{"formula": "KMn2Cd2P3", "sg": "R3m", "xc": "r²SCAN+rVV10", "D_calc [g/cc]": 4.37, "energy relative to the most stable decomposition products [meV per atom]": 55, "crystal binding energy relative to isolated atoms [eV per atom]": 3.06}
{"formula": "CoMnS2", "sg": "Pna21", "xc": "r²SCAN+rVV10", "D_calc [g/cc]": 3.83, "energy relative to the most stable decomposition products [meV per atom]": 19, "crystal binding energy relative to isolated atoms [eV per atom]": 4.43}